compound & space group & system & method & electron DP constant [eV] \\
\hline
ordered CdSe0.5S0.5 & P3m1 & - & strained cells' levels (r2SCAN, without spin-orbit coupling) & 4.1 \\
barium zinc selenide (Ba2ZnSe3) & Pnma & - & strained cells' levels (r2SCAN, without spin-orbit coupling) & 2.7 \\
sodium antimonide (Na3Sb) & P63/mmc & - & strained cells' levels (r2SCAN, without spin-orbit coupling) & 1.8 \\
Li2HgGeO4 & I-42m & - & strained cells' levels (r2SCAN, without spin-orbit coupling) & 2.2 \\
NaZn(SO4)F & C2/c & - & strained cells' levels (r2SCAN, without spin-orbit coupling) & 6.2 \\
indium telluride (InTe) & P63/mmc & - & strained cells' levels (r2SCAN, without spin-orbit coupling) & 2.3 \\
Na2ZnS2 & Ibam & - & strained cells' levels (r2SCAN, without spin-orbit coupling) & 3.1 \\
BiAuSe & Pca21 & - & strained cells' levels (r2SCAN, without spin-orbit coupling) & 1.2 \\
sodium indium sulfide (NaInS2) & R-3m & - & strained cells' levels (r2SCAN, without spin-orbit coupling) & 1.5 \\
BaSe2S & P21 & temperature: 900, bands: hse06, carriers: electrons, doping: 19 & strained cells' levels (r2SCAN, without spin-orbit coupling) & 0.7 \\
wurtz-kesterite Li2ZnSnS4 & - & - & strained cells' levels (r2SCAN, without spin-orbit coupling) & 1.4 \\
kesterite-type Cu2ZnSiS4 & - & - & strained cells' levels (r2SCAN, without spin-orbit coupling) & 7.0 \\
silver cadmium aluminum selenide (AgCd2AlSe4) & I-42m & - & strained cells' levels (r2SCAN, without spin-orbit coupling) & 4.6 \\
AgIn2AsTe2 & Cc & temperature: 600, bands: hse06, carriers: electrons, doping: 19 & strained cells' levels (r2SCAN, without spin-orbit coupling) & 5.1 \\
Ag2GaBSe4 & I-4 & - & strained cells' levels (r2SCAN, without spin-orbit coupling) & 6.5 \\
aluminum antimonide (AlSb) & - & - & strained cells' levels (r2SCAN, without spin-orbit coupling) & 2.3 \\